[r2SCAN] Cd4SnSe5 in C2/m, neutral Cd vacancy (site 1 of 2), 30-atom cell, from the pure elements: E_f = 1.3 eV
[rVV10] AsS in C2/m, neutral F interstitial, 36-atom cell, As-rich: E_f = -2.8 eV